{"compound": "a 4-atom Ag cluster on α-cristobalite SiO2(101) with 2.4 OSiMe3 and 2.4 OH per nm²", "system": "unreacted with the surface", "method": "HSE06+D3(BJ)//r²SCAN+rVV10", "remark": "the same calculation in r2SCAN+rVV10 missed its lab check; may include a change of the surface itself; an atom lies within the surface; the flat form isn't level", "energy of the heaped or upright form relative to the flat-lying form [eV]": -0.04}
{"compound": "bare (010) face of beta-Ga2O3", "system": "C atom (bonded to 3 H and C) of intact adsorbed EtSH, θ = 0.73 nm⁻²", "method": "PBEsol ΔSCF on r²SCAN+rVV10 geometries", "remark": "its lab check passed, but had no case like this; the surface is metastable, as it has a lower form; at best metastable, as a reacted form is lower", "C 1s BE (vs. E_vac of the adsorbate-free surface, one-point calibration to experiment) [eV]": 290.87}
{"compound": "hexagonal WC", "space_group": "P-6m2, No. 187", "system": "Cl interstitial migration, Cl on the C site with that C atom displaced, slowest direction (nearly isotropic)", "method": "PBEsol + harmonic transition-state theory on rescaled r²SCAN geometries and vibrations", "remark": "not checked against measurements; the small cell strains the interstitial, raising its energy; the small cell strains the saddle, raising its energy; a lower path may have been missed; most of the impurity would be trapped at vacancies, so a measured diffusivity would be lower", "base-10 logarithm of the diffusivity D (m²/s) at 100 °C": -70.6, "base-10 logarithm of the diffusivity D (m²/s) at 400 °C": -42.1, "base-10 logarithm of the diffusivity D (m²/s) at 800 °C": -29.0, "diffusion activation energy Q (from the slope of the Arrhenius plot at 400 °C) [eV]": 4.72, "log₁₀ of the diffusivity prefactor in m²/s at 400 °C": -6.8}
{"compound": "OH-terminated amorphous Ta2O5 (4.7 OH nm⁻²)", "system": "C atom (in CH3AlCl; bonded to 3 H and Al) of the adsorbed product of the step O-H* + AlMe2Cl → O-AlMeCl* + CH4, θ = 0.79 nm⁻²", "method": "r²SCAN+rVV10", "remark": "one small patch, and a learned potential made the glass; the surface is metastable, as it has a lower form; the product may have lower forms", "shortest C–H bond [Å]": 1.09, "maximum C–H bond length [Å]": 1.10, "length of the C–Al bond [Å]": 1.96, "height h above the top non-H atom of the adsorbate-free slab [Å]": 1.7}
{"compound": "wurtzite AlN", "system": "Hf_Al-B_Al complex, charge 0, spin 1/2, about C1 symmetry, nucleus: Al with 4 N at 1.88 to 1.95 Å, 2.87 Å from the atom with the most spin", "method": "DD-PBE0 on HSE06 geometries", "remark": "the sign means little, as η is near 1", "quadrupole coupling constant CQ(²⁷Al) [MHz]": 3.85}
{"compound": "hexagonal Co", "space_group": "P6_3/mmc, No. 194", "system": "step along the [-12-10] direction, of the type produced by an offcut toward (0001), on the (10-11)-oriented surface, one-layer step derived from non-reconstructed vicinal (30-34), 14.5 Å terraces capped by a narrowly spaced plane pair, second most energetically favorable edge termination at the PBEsol level, its lowest-coordination site being Co with 7 nearest neighbors", "method": "PBEsol", "drop in ledge energy per repeat length on geometry optimization [meV]": 68, "additional missing neighbours per period along the step compared with the terraces (within 2.92 Å)": 1.44, "step-edge repeat length [Å]": 2.45, "step height [Å]": 1.87}
{"compound": "the aqueous half-reaction [WOCl(OH)3(H2O)]⁻ + e⁻ ⇌ [WCl(OH)5]²⁻", "method": "ωB97M-V/C-PCM//B3LYP-D4 with no outer waters and a literature proton hydration energy", "remark": "the same calculation in ωB97M-V/SMD missed its lab check", "standard-state reduction potential referenced to SHE [V]": -1.57}
{"compound": "tetragonal Ru2Al3", "space_group": "I4/mmm, No. 139", "system": "random distribution of Ru on the Al sublattice, 3.0 per 100 lattice sites, i.e. 5% of the Al sublattice, ferromagnetic initialization, static lattice, directionally averaged, two-current model", "method": "LDA + Kubo-Greenwood on PBEsol geometries", "remark": "over 15% unsure, as the sampled cells differ; spin mixing could raise it; relaxed without spin", "residual (zero-temperature) resistivity [μΩ cm]": 117, "specific residual resistivity of the defects ρ0/c [μΩ cm per % of sites]": 39}
{"compound": "Ru at the Rh(111)/TiN(001) coincidence interface", "system": "areal solute density 1/1.00 nm⁻², commensurate 16:11 surface cells, θ = 4.3°, ε(TiN) = 2.4%, -0.8%", "method": "r2SCAN", "remark": "not checked against measurements; an idealized interface, with no sites tried inside the TiN; the host has moments that may be an artifact", "solute segregation energy to the free TiN fracture surface relative to a substitutional site in bulk Rh (negative if bound) [eV]": 3.00}
{"compound": "initially bare 4H-SiC(11-20), after adsorbing 14.9 Cl per nm²", "system": "1.07 nm² cell", "method": "r²SCAN+rVV10", "remark": "a rebuilt layer, which a real surface needn't reach; from a provisional projection", "average Si-C back-bond ICOHP before surface modification (bonds that stay intact, surface Si that receives 1 added Cl) [eV]": -7.50, "average Si-C back-bond ICOHP after surface modification (unbroken bonds, surface Si with 1 added Cl) [eV]": -7.48}
{"compound": "Re3 cluster adsorbed on clean GaN(10-10)", "system": "adsorption only, no surface reaction", "method": "PBEsol", "remark": "the same calculation in r2SCAN+rVV10 missed its lab check", "energy of the heaped or upright form relative to the flat-lying form [eV]": 0.36}
{"compound": "NH-precovered Ru(0001) (7.9 NH per nm²) with adsorbed Ru(CO)4", "system": "supercell area of 1.02 nm²", "method": "rev-vdW-DF2", "remark": "this method missed its lab check on clean surfaces; a ligand is bound by another atom than usual; the layer rearranges into a higher form than its reference, and a lower one may exist; an adsorbed state may be short-lived; it may split as it lands", "change in adsorbate binding energy from the clean surface (positive = weakened, negative = strengthened) [eV]": 0.66}
{"compound": "H-doped Σ13 (510)[001] symmetric tilt GB in fcc Cu", "system": "interstitial, 3.07 solute atoms/nm²", "method": "PBEsol + Landauer transport", "remark": "the same calculation in r2SCAN missed its lab check on pure metals' clean boundaries; may not be converged", "RA_doped − RA_clean [fΩ m²]": 0.072, "specific resistance (resistance × area) [fΩ m²]": 0.184, "R̄ [%]": 17.2, "Landauer conductance per unit area [×10¹⁵ S/m²]": 0.9377}
{"compound": "Ti(CH3)Cl3* on Cl-precovered Al-terminated γ-TiAl(110) (8.8 Cl per nm²)", "system": "supercell area of 1.37 nm²", "method": "r²SCAN+rVV10//rev-vdW-DF2", "remark": "the same calculation in rev-vdW-DF2 missed its lab check on clean surfaces; the surface itself rearranges; the layer rearranges into a lower form than its reference; an adsorbed state may be short-lived; the search may have missed a lower arrangement of the layer; may include a further rebuilding of the surface; the layer is metastable; the slab's lower magnetic state isn't used; it binds differently on the clean surface", "change in adsorbate binding energy from the clean surface (positive = weakened, negative = strengthened) [eV]": 2.05}
{"compound": "cubic TiN", "space_group": "Fm-3m, No. 225", "system": "vacancy-assisted K migration, at a Ti lattice site with a paired Ti vacancy, rich limits bounded by the pure elements or by spontaneously forming vacancies, no competing compounds included", "method": "RPBE on r²SCAN geometries", "remark": "the same calculation in r2SCAN missed its lab check; diffusion in real samples may be far faster", "diffusion activation energy at the equilibrium vacancy concentration under Ti-rich conditions [eV]": 4.96, "diffusion activation energy at the equilibrium vacancy concentration under N-rich conditions [eV]": 3.19}
{"compound": "O3 adsorbed on zinc-blende ZnS(110), with one H2S for each top Zn, a third of them split into SH and H", "system": "coverage 0.82 per nm², reacted: split into O2H (with H from the surface, on S) and SOH (with SH from the surface, on Zn), 1 O-O bond opened", "method": "RPBE-D3//r²SCAN+rVV10", "remark": "not checked against measurements; other products may be lower", "energy of reactive adsorption from the gas phase, negative for exothermic adsorption [eV]": -2.88}
{"compound": "interstitial H near the interface of Al2O3 on cation-terminated In0.5Ga0.5As(001)", "system": "7.3 Å into the In0.5Ga0.5As from interface 1, the upper cation-terminated (001) face of In0.5Ga0.5As against Al2O3, bonded to 1 As at charge +1, bonded to 1 Ga at charge -1", "method": "HSE06", "remark": "one site in one model; one charge is only metastable; this method missed its lab check", "trap energy ET − EV for the +1/-1 transition, with respect to the a-Al2O3 valence band [eV]": 3.16, "thermodynamic transition level (+1/-1), energy below the conduction band minimum of amorphous Al2O3 [eV]": 2.28}
{"compound": "Si(100) slab with S surface coverage of 13.5 atoms per square nanometre, built from the bare p(2×2) surface with buckled dimers", "system": "1.18 nm² supercell", "method": "r²SCAN+rVV10", "remark": "a rebuilt layer, which a real surface needn't reach; this method missed its lab check on level shifts", "E_VBM − E_vac for the upper half of the slab [eV]": -5.74, "conduction band minimum of the slab's upper half relative to vacuum [eV]": -4.43}
{"compound": "near-interface Ga vacancy in a pseudomorphic In0.5Ga0.5As/InP(001) heterostructure", "system": "2.3 Å from interface 1 on the In0.5Ga0.5As side, site with 4 As neighbors", "method": "HSE06", "remark": "one site in one model; the defect moves or rebonds away from this site", "integrated spin density in charge state +3 [Bohr magnetons]": 0.00, "smallest As-As interatomic distance across the vacant site (charge state +3) [Å]": 2.46}
{"compound": "amorphous In-Ga-Zn oxide (In:Ga:Zn = 1:3:6)", "system": "O atom (bonded to 1 In and 3 Zn; 3.81 Å from the defect) at interstitial H (charge -1; as a hydroxyl; nearest metals Zn at 2.6 Å, Zn at 2.6 Å, Zn at 2.6 Å, Ga at 2.7 Å and Zn at 2.7 Å)", "method": "r2SCAN", "remark": "such values missed their lab check; a learned potential made the glass; metals trap two of the electrons, and in HSE06 such forms are almost never as stable as charge +1; includes a lasting rearrangement of the glass; the sign means little, as η is near 1", "¹⁷O quadrupole coupling constant (C_Q) [MHz]": -1.46, "asymmetry parameter η of the electric field gradient tensor": 0.98}
{"compound": "amorphous mixed oxide of indium, gallium and zinc in the atomic proportions 1:1:2", "system": "O atom (bonded to 4 Zn; 3.55 Å from the defect) at interstitial H (charge -1; as a hydroxyl; nearest metals Zn at 2.5 Å, Ga at 2.5 Å, Zn at 2.6 Å, Ga at 2.7 Å and Zn at 2.8 Å)", "method": "HSE06 on r²SCAN geometries", "remark": "such values missed their lab check; a learned potential made the glass; metals trap two of the electrons, and in HSE06 such forms are almost never as stable as charge +1; includes a lasting rearrangement of the glass", "¹⁷O quadrupole coupling constant (C_Q) [MHz]": 2.34}
{"compound": "bare (001) surface of monoclinic HfO2", "system": "etch step SF4(g) → F (on 1 Hf) + F (on 2 Hf) + SF2 (on 1 O), with the surface's Hf-O parted (SF4 breaking its S-F bond), 1.06 nm² supercell", "method": "ωB97M-V//r²SCAN+rVV10", "remark": "not checked against measurements; the surface is metastable, as it has a lower form", "ΔE from the separated reactants to the product [eV]": -5.06}
{"compound": "hexagonal La2O3", "space_group": "P-3m1", "system": "Co on La's site, net spin 5 μB at charge +1 and 4 μB at charge 0", "method": "HSE06", "(+/0) thermodynamic transition level above the valence band edge [eV]": 1.01, "(+/0) thermodynamic transition level below the conduction band edge [eV]": 4.23}
{"compound": "oxidation of In(OH)2(H2O)-AsH2 (cluster representation of InAs) at its In–As bond by the aqueous H2O2/H3O⁺ system", "system": "3 further explicit H2O molecules, [etchant] 1 M, preassociated, alternative path, multistep oxidation pathway", "method": "r²SCAN-D4/SMD//B3LYP-D4", "remark": "this method missed its lab check; the vibrations don't confirm a saddle; the metal has fewer neighbors than in many solids, so may react far more easily than its film; the metal may hold too few waters; ωB97M-V's barriers on metals are below measured ones", "maximum Gibbs energy rise from the reactants or any minimum to a later transition state at 25 °C [kJ mol⁻¹]": 58.7}
{"compound": "rocksalt ZnO with 1 Zn replaced by Be in a supercell of 16 formula units", "system": "at zero stress", "method": "LDA", "remark": "not checked against measurements", "energy relative to 0.937 wurtzite ZnO + 0.063 wurtzite BeO [meV per formula unit]": 304.7}
{"compound": "Si3N4(0001) (β phase, clean surface)", "system": "band of the C-C stretch of CH3 bonded to C (mixed with the N-C stretch of CH2 bonded to C and N; the 3rd highest in wavenumber of 3 such; one mode per cell) at the reacting site after the step Hf(NEtMe)4 → Hf(NEtMe)3* + NEtMe*, 1.5 nm² surface cell", "method": "rev-vdW-DF2", "remark": "not checked against measurements; the product may have lower forms", "surface-normal component of the infrared intensity per cell [km/mol]": 9.2}
{"compound": "HBr adsorbed on Al-terminated Al3Ta(110) precovered with 7.2 Br per nm²", "system": "1.4 nm² cell", "method": "RPBE//rev-vdW-DF2", "remark": "the same calculation in rev-vdW-DF2 missed its lab check on clean surfaces; the surface itself rearranges; the layer has a lower arrangement that the search missed; may include a further rebuilding of the surface", "adsorption energy E_ads (negative = bound) [eV]": 0.03, "change in adsorbate binding energy from the clean surface (positive = weakened, negative = strengthened) [eV]": 0.06}
{"compound": "a free-standing (101) film of 8 cation layers cut from polar orthorhombic (Pca21) Hf0.5Zr0.5O2", "system": "polar axis c, Hf and Zr in alternate planes, at -3% biaxial strain, bare", "method": "PBEsol in Quantum ESPRESSO on r²SCAN+rVV10 geometries", "remark": "not checked against measurements; includes the effect of the field from its faces' net charge; it may have no barrier to the lower form; only metastable", "(E_slab − N·E_bulk)/(2A), with E_bulk at the same strain as the slab [J m⁻²]": 1.893}
{"compound": "adsorbed BF3 on rutile TiO2(110) after chlorination to 2.6 terminal plus 2.6 bridging Cl per nm²", "system": "molecular adsorption, coverage 0.87 nm⁻²", "method": "r²SCAN+rVV10", "remark": "not checked against measurements; depends on the slab's thickness", "adsorption energy (negative if bound) [eV]": -0.89}
{"compound": "In on P's site near the interface of Al2O3 on In-terminated InP(001)", "system": "1.1 Å into the InP from interface 2, the lower cation-terminated (001) face of InP against Al2O3, at a site bonded to 4 In", "method": "HISS", "remark": "one site in one model; includes a wider rearrangement of the stack; the same calculation in HSE06 missed its lab check", "+4/+2 CTL relative to the InP VBM [eV]": 0.19, "+2/0 CTL relative to the InP VBM [eV]": 1.10, "0/-1 CTL relative to the InP VBM [eV]": 1.47}
{"compound": "reaction CoCp(CO)2* → Co(CO)2* + (Cp)* on Si-terminated CoSi2(111) precovered with 3.4 (Cp) per nm²", "system": "supercell area of 1.49 nm²", "method": "rev-vdW-DF2", "remark": "this method missed its lab check on clean surfaces' barriers; the barrier may be far too high, as the path may not begin at the reactant's lowest pose; the layer rearranges into a higher form than its reference, and a lower one may exist; the search may have missed a lower arrangement of the layer; DFT didn't follow the whole path; it binds differently on the clean surface; the clean surface's value is doubtful", "ΔΔE_TS (covered − clean, each vs. gas phase) [eV]": 1.95}
{"compound": "wurtzite ZnO", "space_group": "P63mc", "system": "N on O's site next to Na on Zn's site, charge -1, spin 1/2, about C3v symmetry, nucleus: O with 3 Zn at 1.91 to 1.92 Å and 1 Na at 2.17 Å, 3.6 Å from the atom with the most spin, mean of 3 alike", "method": "HSE06", "Fermi contact hyperfine coupling a_iso of ¹⁷O [MHz]": -0.70, "¹⁷O anisotropic HFCC A_aniso (A∥ = A_iso + 2A_aniso) [MHz]": -0.82, "¹⁷O CQ [MHz]": 3.91, "ηQ": 0.01, "atomic spin population (Voronoi partitioning) [electrons]": 0.003, "p-orbital spin population in the atom's PAW sphere [electrons]": 0.003}